Relaxed structures from a DFT study of N on C's site at the C core of the 90° Shockley partial in SiC (F-43m)

They can include metastable forms and reference structures, such as a clean host or a free molecule. Learned potentials proposed many of the starting structures, and made any amorphous part.

The defect in the dipole's cell (C287NSi288, charge -1), relaxed in r2SCAN:
576
Lattice="15.0888 -15.1411 0.0158 16.9147 15.1411 -0.0209 0 0 12.3218" pbc="T T T"
C 8.44 -7.892 0.009
C 19.137 -7.868 0.007
Si 15.607 -7.254 0.007
Si 20.906 -7.248 0.006
C 15.643 -5.365 0.01
C 20.927 -5.381 0.016
Si 22.697 -4.779 0.031
Si 6.601 -4.698 0.006
Si 17.431 -4.731 0.011
C 6.526 -2.805 0.002
C 12.191 -2.826 0.004
C 17.528 -2.846 0.016
Si 2.877 -2.196 0.004
Si 14.031 -2.199 0.009
Si 19.325 -2.209 0.012
C 2.619 -0.308 0.026
C 14.285 -0.316 0.011
C 19.528 -0.326 0.021
Si 16.085 0.32 0.005
Si 6.051 0.362 0.014
C 16.272 2.209 0.008
C 21.645 2.165 0.013
C 11.069 2.346 -0.004
Si 23.514 2.707 0.04
Si 18.076 2.839 0.008
Si 12.823 2.898 0.005
C 18.151 4.733 0.006
C 23.544 4.655 0.013
C 12.867 4.763 0.007
Si 25.343 5.312 -0.007
Si 14.63 5.376 0.005
Si 19.948 5.354 0.007
C 9.34 7.247 -0.003
C 14.638 7.254 0.002
C 19.966 7.254 0
Si 11.104 7.859 0.013
Si 16.402 7.887 -0.004
Si 21.756 7.882 0
C 11.083 9.722 0.033
C 16.366 9.774 -0.012
C 21.732 9.786 -0.01
Si 12.83 10.357 -0.006
Si 18.129 10.409 -0.014
C 22.75 -2.913 0.051
Si 10.911 0.501 0.142
Si 24.506 -2.327 0.152
C 25.008 -0.52 0.546
Si 8.811 0.506 1.167
C 26.57 -0.497 1.286
C 9.409 -2.734 1.449
C 13.054 -12.936 1.533
Si 14.813 -12.296 1.542
C 14.738 -10.406 1.544
C 20.031 -10.366 1.531
Si 11.126 -9.81 1.544
Si 16.505 -9.771 1.546
C 11.128 -7.89 1.542
C 16.491 -7.885 1.547
C 21.776 -7.882 1.542
Si 12.928 -7.256 1.546
Si 18.262 -7.248 1.548
C 12.964 -5.355 1.549
C 7.55 -5.301 1.542
Si 9.367 -4.664 1.506
C 3.828 -2.814 1.549
Si 26.961 -2.328 1.531
Si 11.336 -2.153 1.53
C 22.121 -0.382 1.532
Si 18.706 0.315 1.546
Si 30.182 0.311 1.495
C 3.261 2.229 1.529
C 13.644 2.218 1.547
C 8.446 2.32 1.467
Si 26.259 2.717 1.532
Si 4.982 2.906 1.515
Si 10.198 2.948 1.527
C 15.494 4.735 1.546
C 26.239 4.661 1.529
C 10.218 4.797 1.54
Si 6.697 5.405 1.51
Si 11.989 5.381 1.544
Si 17.274 5.367 1.545
C 22.667 7.244 1.541
C 17.291 7.259 1.539
Si 13.749 7.872 1.542
Si 19.072 7.89 1.538
C 13.718 9.746 1.537
C 19.043 9.787 1.53
Si 15.466 10.394 1.527
Si 20.823 10.428 1.529
C 15.379 12.278 1.51
Si 17.114 12.93 1.513
C 16.897 14.821 1.509
Si 23.547 -7.292 1.553
Si 7.544 -7.238 1.551
C 18.29 -5.368 1.551
C 23.544 -5.449 1.563
Si 25.293 -4.839 1.615
Si 14.77 -4.73 1.551
Si 20.066 -4.748 1.554
C 20.141 -2.869 1.556
C 14.871 -2.839 1.558
Si 21.915 -2.269 1.567
Si 16.687 -2.203 1.555
Si 5.612 -2.145 1.564
C 5.339 -0.257 1.611
C 11.752 -0.301 1.594
C 16.894 -0.317 1.56
Si 3.483 0.344 1.558
Si 13.496 0.326 1.568
C 24.372 2.093 1.633
C 18.94 2.206 1.554
Si 15.423 2.847 1.55
Si 20.777 2.812 1.554
C 20.838 4.717 1.552
Si 22.652 5.314 1.556
C 11.99 7.244 1.55
C 25.266 -3.002 1.693
Si 23.888 0.216 1.822
C 9.089 -0.277 2.894
Si 27.407 0.261 2.918
Si 8.6 -2.105 3.021
C 29.29 -0.338 2.989
C 27.244 2.161 3.041
Si 29.031 2.816 3.045
Si 7.577 2.949 3.016
C 7.579 4.803 3.045
Si 14.47 12.916 3.037
C 15.717 -12.926 3.081
Si 17.465 -12.285 3.088
C 12.05 -10.424 3.08
C 17.396 -10.401 3.085
Si 13.833 -9.783 3.083
Si 19.15 -9.758 3.082
C 8.441 -7.887 3.09
C 13.823 -7.888 3.085
C 19.132 -7.887 3.086
Si 15.608 -7.256 3.087
Si 20.896 -7.271 3.085
Si 10.235 -7.234 3.08
C 15.645 -5.366 3.089
C 20.904 -5.416 3.092
C 10.256 -5.305 3.069
Si 22.671 -4.844 3.096
Si 12.08 -4.706 3.089
Si 17.432 -4.733 3.091
Si 6.653 -4.641 3.089
C 22.674 -3.022 3.098
C 27.856 -2.907 3.076
C 12.161 -2.807 3.101
C 17.531 -2.847 3.094
C 6.647 -2.671 3.088
Si 2.871 -2.199 3.082
Si 14.02 -2.192 3.101
Si 19.323 -2.219 3.094
C 2.629 -0.307 3.082
C 14.28 -0.308 3.128
C 19.528 -0.332 3.089
Si 0.828 0.323 3.061
Si 10.861 0.346 3.096
Si 16.085 0.324 3.112
Si 21.33 0.267 3.057
C 11.012 2.237 3.064
C 16.275 2.213 3.094
C 21.649 2.159 3.111
C 5.821 2.352 3.068
Si 18.078 2.844 3.092
Si 12.788 2.853 3.081
C 12.845 4.733 3.084
C 18.154 4.739 3.088
C 23.544 4.675 3.118
Si 25.349 5.322 3.076
Si 9.342 5.401 3.076
Si 14.618 5.361 3.084
Si 19.953 5.361 3.088
C 14.63 7.242 3.081
C 9.339 7.251 3.085
C 19.975 7.267 3.08
Si 11.11 7.844 3.097
Si 16.397 7.881 3.078
Si 21.772 7.899 3.078
C 11.097 9.693 3.116
C 16.364 9.768 3.068
C 21.764 9.826 3.069
Si 12.831 10.356 3.079
Si 18.127 10.406 3.067
C 18.031 12.295 3.055
Si 24.358 -2.352 3.242
Si 6.014 0.502 3.214
Si 23.528 2.746 3.168
C 23.851 -0.521 3.696
Si 8.105 0.512 4.252
C 22.316 -0.499 4.431
C 26.762 -0.384 4.495
C 13.041 -12.939 4.607
Si 14.809 -12.301 4.619
C 14.735 -10.409 4.624
C 20.029 -10.362 4.632
Si 11.149 -9.784 4.621
Si 16.504 -9.773 4.626
C 11.141 -7.874 4.619
C 16.49 -7.886 4.627
C 21.778 -7.878 4.625
Si 18.261 -7.251 4.626
Si 23.548 -7.28 4.641
Si 7.543 -7.236 4.631
Si 12.936 -7.249 4.624
C 12.972 -5.353 4.624
C 18.289 -5.373 4.631
C 23.547 -5.428 4.648
C 7.549 -5.303 4.629
Si 20.065 -4.761 4.631
Si 9.364 -4.666 4.621
Si 14.777 -4.729 4.63
C 20.14 -2.888 4.635
C 3.81 -2.833 4.617
C 14.885 -2.841 4.634
C 9.401 -2.736 4.62
Si 21.915 -2.324 4.622
Si 26.97 -2.275 4.601
Si 16.701 -2.202 4.637
Si 5.577 -2.146 4.625
C 16.934 -0.317 4.642
Si 3.421 0.335 4.642
Si 18.743 0.316 4.634
Si 30.16 0.307 4.551
C 3.254 2.229 4.619
C 13.63 2.222 4.63
C 18.944 2.207 4.635
C 8.436 2.322 4.552
Si 15.418 2.848 4.63
Si 20.774 2.818 4.635
Si 26.34 2.802 4.616
Si 4.978 2.912 4.619
Si 10.192 2.903 4.602
C 15.49 4.736 4.627
C 20.837 4.721 4.632
C 26.28 4.709 4.61
C 10.214 4.768 4.613
Si 22.647 5.334 4.641
Si 6.698 5.404 4.596
Si 11.984 5.368 4.627
Si 17.273 5.366 4.626
C 11.99 7.23 4.633
C 17.289 7.257 4.62
C 22.665 7.255 4.624
Si 13.749 7.865 4.621
Si 19.07 7.887 4.619
C 13.722 9.737 4.613
C 19.038 9.781 4.608
Si 15.466 10.395 4.605
Si 20.817 10.419 4.608
C 15.378 12.284 4.585
Si 17.115 12.931 4.59
C 16.897 14.824 4.572
Si 25.307 -4.833 4.667
C 25.29 -2.986 4.703
Si 11.293 -2.155 4.656
C 5.165 -0.283 4.68
C 11.567 -0.269 4.702
Si 13.428 0.34 4.661
C 24.561 2.136 4.715
Si 25.013 0.248 4.887
C 7.825 -0.284 5.961
Si 27.582 0.258 6.038
C 10.272 -5.329 6.149
C 27.862 -2.924 6.137
Si 8.319 -2.138 6.093
C 19.648 -0.335 6.132
C 29.376 -0.341 6.105
Si 21.536 0.261 6.098
C 21.692 2.16 6.15
C 27.274 2.154 6.141
C 5.873 2.258 6.144
Si 29.045 2.827 6.14
Si 7.586 2.937 6.104
C 7.578 4.793 6.132
C 16.365 9.775 6.149
Si 12.834 10.351 6.15
Si 18.129 10.409 6.147
C 18.034 12.299 6.137
Si 14.48 12.906 6.124
C 15.71 -12.926 6.163
Si 17.458 -12.283 6.169
C 12.056 -10.416 6.163
C 17.396 -10.396 6.167
Si 13.837 -9.779 6.166
Si 19.148 -9.738 6.164
C 8.444 -7.884 6.171
C 13.825 -7.883 6.166
C 19.139 -7.865 6.167
Si 15.611 -7.252 6.169
Si 10.241 -7.243 6.16
Si 20.909 -7.246 6.167
C 15.649 -5.362 6.172
C 20.932 -5.375 6.174
Si 22.705 -4.776 6.188
Si 6.601 -4.697 6.168
Si 12.091 -4.716 6.164
Si 17.439 -4.729 6.173
C 22.763 -2.894 6.191
C 6.525 -2.805 6.164
C 12.194 -2.824 6.166
C 17.546 -2.841 6.176
Si 2.877 -2.196 6.166
Si 14.035 -2.197 6.173
Si 19.352 -2.215 6.174
C 2.618 -0.308 6.188
C 14.29 -0.313 6.176
Si 0.812 0.321 6.156
Si 16.094 0.323 6.172
Si 6.051 0.362 6.176
C 16.275 2.213 6.171
C 11.068 2.347 6.159
Si 23.549 2.745 6.209
Si 18.08 2.841 6.172
Si 12.821 2.899 6.168
C 18.151 4.734 6.168
C 23.552 4.676 6.179
C 12.865 4.764 6.17
Si 25.352 5.325 6.155
Si 9.343 5.392 6.152
Si 14.628 5.378 6.167
Si 19.95 5.352 6.17
C 9.34 7.246 6.163
C 14.636 7.255 6.164
C 19.966 7.253 6.162
Si 11.108 7.846 6.173
Si 16.401 7.888 6.159
Si 21.756 7.884 6.162
C 11.092 9.701 6.188
C 21.732 9.788 6.152
Si 24.543 -2.334 6.285
Si 10.909 0.502 6.305
C 25.095 -0.517 6.642
Si 8.81 0.507 7.33
C 26.62 -0.504 7.414
C 9.409 -2.733 7.61
C 8.446 2.321 7.63
C 13.053 -12.937 7.695
Si 14.813 -12.296 7.704
C 14.739 -10.406 7.706
C 20.032 -10.362 7.693
Si 11.131 -9.809 7.705
Si 16.507 -9.768 7.708
C 11.131 -7.889 7.703
C 16.495 -7.881 7.708
C 21.777 -7.873 7.704
Si 12.931 -7.255 7.707
Si 23.546 -7.278 7.718
Si 7.545 -7.236 7.714
Si 18.267 -7.242 7.709
C 12.968 -5.353 7.71
C 18.302 -5.361 7.713
C 23.544 -5.428 7.729
C 7.55 -5.3 7.704
Si 9.367 -4.663 7.667
Si 14.776 -4.728 7.713
Si 20.08 -4.735 7.717
C 20.172 -2.855 7.718
C 3.827 -2.814 7.711
C 14.883 -2.836 7.717
Si 26.983 -2.334 7.678
Si 11.338 -2.152 7.691
Si 16.706 -2.201 7.716
Si 21.956 -2.241 7.736
Si 5.611 -2.144 7.726
C 22.229 -0.362 7.707
C 16.942 -0.316 7.704
Si 3.481 0.345 7.721
Si 13.497 0.328 7.728
Si 18.784 0.309 7.696
Si 30.174 0.309 7.659
C 3.261 2.231 7.691
C 13.644 2.22 7.708
C 18.961 2.2 7.704
Si 26.273 2.717 7.692
Si 15.423 2.85 7.711
Si 20.799 2.795 7.713
Si 4.982 2.908 7.677
Si 10.197 2.949 7.69
C 15.493 4.737 7.707
C 20.846 4.707 7.706
C 26.246 4.661 7.687
C 10.218 4.798 7.703
Si 22.654 5.321 7.72
Si 6.697 5.411 7.672
Si 11.989 5.382 7.708
Si 17.274 5.368 7.707
C 11.99 7.244 7.716
C 22.668 7.249 7.703
C 17.29 7.26 7.7
Si 13.748 7.874 7.705
Si 19.071 7.89 7.699
C 13.716 9.749 7.699
C 19.042 9.787 7.691
Si 15.464 10.396 7.689
Si 20.822 10.429 7.691
C 15.376 12.28 7.671
Si 17.112 12.931 7.675
C 16.891 14.822 7.67
Si 25.305 -4.849 7.76
C 25.297 -3.026 7.81
C 5.338 -0.256 7.772
C 11.752 -0.299 7.755
C 24.396 2.09 7.789
Si 24.032 0.201 7.927
C 9.089 -0.277 9.056
Si 27.387 0.242 9.108
C 15.716 -12.925 9.243
Si 17.465 -12.283 9.25
C 12.048 -10.429 9.242
C 17.398 -10.397 9.247
Si 13.831 -9.786 9.245
Si 19.153 -9.751 9.244
C 13.824 -7.889 9.246
C 19.14 -7.876 9.248
Si 15.61 -7.254 9.248
Si 10.235 -7.237 9.24
Si 20.905 -7.25 9.248
C 10.256 -5.306 9.23
Si 12.081 -4.706 9.249
C 27.853 -2.901 9.244
C 6.647 -2.671 9.25
Si 2.868 -2.198 9.244
Si 8.6 -2.105 9.182
C 2.625 -0.306 9.243
C 19.576 -0.329 9.247
C 29.284 -0.338 9.157
Si 0.823 0.323 9.224
C 27.24 2.148 9.204
C 11.012 2.238 9.225
C 16.282 2.212 9.248
C 5.822 2.355 9.229
Si 18.087 2.838 9.247
Si 29.026 2.808 9.21
Si 12.788 2.855 9.243
Si 7.577 2.952 9.178
C 12.845 4.735 9.247
C 18.157 4.735 9.244
C 7.579 4.807 9.206
Si 25.349 5.315 9.237
Si 9.342 5.406 9.238
Si 14.618 5.363 9.246
Si 19.957 5.355 9.246
C 14.63 7.244 9.244
C 9.339 7.259 9.246
C 19.977 7.263 9.238
Si 16.397 7.883 9.239
Si 21.772 7.9 9.24
C 16.362 9.77 9.23
C 21.763 9.826 9.231
Si 12.828 10.363 9.244
Si 18.125 10.406 9.228
C 18.028 12.296 9.217
Si 14.468 12.918 9.203
C 8.442 -7.891 9.25
C 15.649 -5.365 9.25
C 20.922 -5.386 9.257
Si 22.687 -4.782 9.268
Si 17.44 -4.728 9.254
Si 6.653 -4.641 9.25
C 22.728 -2.931 9.278
C 12.163 -2.807 9.26
C 17.546 -2.843 9.255
Si 24.457 -2.315 9.331
Si 14.025 -2.192 9.258
Si 19.35 -2.21 9.265
C 14.291 -0.308 9.279
Si 10.861 0.347 9.256
Si 16.103 0.322 9.258
Si 21.428 0.26 9.307
C 21.663 2.166 9.275
Si 23.523 2.739 9.32
C 23.547 4.671 9.274
Si 11.108 7.853 9.261
C 11.093 9.704 9.281
N 24.516 -0.578 9.392
Si 6.014 0.504 9.375
Si 8.105 0.513 10.412
C 26.763 -0.376 10.719
Si 30.148 0.305 10.721
C 8.437 2.323 10.712
C 16.891 14.824 10.737
C 13.036 -12.941 10.772
Si 14.805 -12.303 10.781
C 14.734 -10.41 10.786
C 20.031 -10.359 10.793
Si 11.139 -9.797 10.783
Si 16.504 -9.772 10.787
C 11.135 -7.883 10.779
C 16.491 -7.885 10.789
C 21.78 -7.871 10.786
Si 12.932 -7.254 10.784
Si 23.548 -7.268 10.8
Si 7.543 -7.24 10.791
Si 18.262 -7.246 10.789
C 12.97 -5.356 10.784
C 18.293 -5.37 10.794
C 23.547 -5.413 10.81
C 7.549 -5.306 10.789
Si 25.299 -4.802 10.832
Si 9.364 -4.667 10.782
Si 14.775 -4.731 10.789
Si 20.07 -4.741 10.799
C 20.155 -2.879 10.807
C 3.81 -2.833 10.778
C 14.883 -2.843 10.791
C 9.401 -2.737 10.78
Si 26.973 -2.254 10.782
Si 11.294 -2.156 10.815
Si 16.7 -2.204 10.792
Si 21.938 -2.229 10.827
Si 5.576 -2.146 10.785
C 22.149 -0.427 10.833
C 5.164 -0.282 10.84
C 16.927 -0.319 10.792
Si 3.42 0.336 10.802
Si 13.433 0.338 10.815
Si 18.738 0.31 10.79
C 24.52 2.074 10.846
C 3.255 2.231 10.779
C 13.633 2.22 10.787
C 18.942 2.204 10.791
Si 15.422 2.844 10.786
Si 20.771 2.815 10.8
Si 26.317 2.763 10.775
Si 4.978 2.914 10.78
Si 10.193 2.904 10.762
C 15.492 4.733 10.786
C 20.835 4.721 10.791
C 26.267 4.684 10.772
C 10.215 4.77 10.772
Si 22.646 5.326 10.8
Si 6.699 5.409 10.757
Si 11.983 5.372 10.789
Si 17.275 5.363 10.784
C 11.988 7.237 10.796
C 17.29 7.255 10.779
C 22.665 7.251 10.784
Si 13.748 7.869 10.784
Si 19.07 7.885 10.778
C 13.719 9.742 10.778
C 19.038 9.779 10.768
Si 15.463 10.397 10.768
Si 20.816 10.419 10.769
C 15.373 12.286 10.751
Si 17.111 12.932 10.754
C 25.279 -2.943 10.869
C 11.57 -0.27 10.86
Si 24.89 0.165 10.956
C 7.825 -0.284 12.121
Si 27.558 0.264 12.229
C 15.71 -12.927 12.324
Si 17.457 -12.284 12.329
C 12.051 -10.418 12.325
C 17.395 -10.397 12.328
Si 13.833 -9.781 12.327
Si 19.148 -9.739 12.325
C 13.822 -7.885 12.327
Si 10.237 -7.249 12.32
C 10.27 -5.333 12.31
Si 12.088 -4.719 12.324
C 27.853 -2.92 12.314
Si 8.319 -2.139 12.253
C 29.366 -0.339 12.282
Si 0.813 0.321 12.317
Si 21.38 0.261 12.294
C 27.261 2.157 12.312
C 5.874 2.258 12.304
Si 29.035 2.825 12.303
Si 7.587 2.938 12.264
C 7.578 4.793 12.291
Si 9.344 5.392 12.31
C 18.035 12.298 12.298
Si 14.473 12.91 12.293
